Calculated properties

## Ti2AlN (space group P63/mmc), O trapped at a vacancy of Ti, O next to 3 Al and 1 Ti
PBEsol on rescaled r2SCAN geometries results
remark: not checked against measurements
binding energy of interstitial oxygen to the vacancy excluding ZPE (positive for attraction): 0.13 eV
energy released when the vacancy captures an interstitial O atom (positive if exothermic, with r²SCAN zero-point correction): 0.12 eV